ZnTe (space group F-43m), C on Zn's site, neutral; r²SCAN; off-centre shift of carbon relative to the lattice site: 0.00 Å